Simulation summary

crystal  symmetry  system  functional  remark  result
C6H10Cl4N4Pt  P-1, no. 2  -  optB88-vdW  doubtful: it includes the strain energy of another functional's geometry  E_f -0.26 eV/atom
In5GaAlP7  R3m, no. 160  under biaxial strain of +1.2% in the (0001) plane  PET-OMat-S (machine-learned potential)  -  strain energy E_s 2.932 meV per atom; mean biaxial stress (tension positive) 1.570 GPa